Calculated properties

With PBEsol, we obtain for a (1 1 1)-oriented surface of PtAg$_3$ (Pm$\bar{3}$m) (film thickness 9.3 Å) a mean nearest-neighbor separation of 2.796 Å, a slab thickness between the outermost nuclei of 6.991 Å and a shortest interatomic contact of 2.766 Å. Calculations on a (11$\bar{2}$0)-oriented surface of TaNbP$_2$ (P$\bar{6}$m2) (film thickness 6.6 Å) with PBEsol yield a mean nearest-neighbor separation of 2.462 Å, a slab thickness between the outermost nuclei of 4.999 Å and a shortest interatomic contact of 2.439 Å. With PBEsol, we obtain for a sheet of Sn2Ge2SeS7 a mean nearest-neighbor separation of 2.457 Å, a thickness t measured between outermost atomic centres of 3.017 Å, a unit-cell edge length a of 7.083 Å, a lattice constant b of 12.30 Å, an average distance from Se to its 3 nearest neighbors of 2.592 Å and an average distance from S to its 3 nearest neighbors of 2.495 Å. With r2SCAN, we obtain for a (11$\bar{2}$0)-oriented surface of K$_2$PtSi$_2$ (P$\bar{3}$m1) (film thickness 8.6 Å) a mean nearest-neighbor separation of 2.639 Å, a slab thickness between the outermost nuclei of 5.963 Å and a shortest interatomic contact of 2.127 Å.